PBEsol on rescaled r2SCAN geometries gives a single B atom inserted into amorphous WSi2 (in one cell, at the highest saddle of the easiest endless path, with nearby atoms Si 2.07, Si 2.10, Si 2.11, Si 2.16, W 2.18 Å away, without zero-point energy) (remark: not checked against measurements; a site's energy may be too low, if the glass itself settled; for H in metallic glasses such barriers are mostly above the measured ones; a learned potential made the glass) an Ea,diff of 1.63 eV.
r2SCAN on HSE06 geometries gives the Te_Si–Ge_Si complex in Si-I (charge +1, spin 1/2, about C3v symmetry, nucleus: Si with 4 Si at 2.35 to 2.36 Å, 3.61 Å from the atom with the most spin, mean of 3 alike) (remark: probably depends on the cell's size; sensitive to the k-mesh) a net unpaired spin inside the atomic Voronoi polyhedron of 0.008 electrons.
r2SCAN+rVV10 predicts that the band of the rock of CH3 bonded to Al (2 modes per cell) at the reacting site before the step O-AlMe(OiPr)* + H2O → O-Al(OH)(OiPr)* + CH4 (earlier: AlMe2(OiPr) monomer binds at O-H and loses Me as CH4) on amorphous InGaZnO4 with 6.9 OH/nm² (simulation cell of 1.2 nm²) (remark: not checked against measurements; one small patch, and a learned potential made the glass) has a per-cell infrared absorption intensity for light polarized normal to the surface of 2.9 km/mol.
DFT-r2SCAN gives diffusion of the pair of substitutional Ti and a vacancy on Si sites along the (110) twin boundary in MnP-type NiSi (remark: not checked against measurements) a migration barrier along [001] of 2.15 eV, a migration barrier along [1-10] of 2.15 eV, a migration barrier along the easiest direction, referenced to bulk of 0.99 eV and a migration barrier in the easiest direction minus the bulk's, plus the segregation energy of -0.54 eV.